DFT results

Calculations on the (111) surface of CdH2 in Fm-3m (14.6 Å film) with r²SCAN (remark: doubtful: the cells may differ in a second way, such as a distortion that only some of them made, so their differences needn't come from the stated change) yield a film thickness t from the outermost nuclear positions of 13.52 Å and a shortest interatomic distance of 1.765 Å.
Calculations on a (110)-oriented tetragonal TiNbRu2 surface in P4/mmm, no. 123 (slab thickness = 6.6 Å) with GGA-PBE yield a work function Φ of 4.5 eV.